Computed values

Q: What does r2SCAN give for Mg on Si's site next to a vacancy of N in beta-Si3N4 [P63/m] (charge -1, on the N site with 3 Si at 1.73 Å) (remark: the vacancy's electrons may be shared out unevenly)?
A: The average Bader charge of 2 Si atoms 2.2 Å from the defect center is 2.25 e, the Bader effective charge of an individual N atom at a distance of 2.3 Å from the defect center is -2.27 e, the average Bader charge of 2 N atoms 2.4 Å from the defect center is -2.29 e, the Bader effective charge of an individual N atom at a distance of 2.6 Å from the defect center is -2.30 e, the average Bader charge of 2 N atoms 3.0 Å from the defect center is -2.32 e and the average Bader charge of 2 Si atoms 3.1 Å from the defect center is 3.09 e.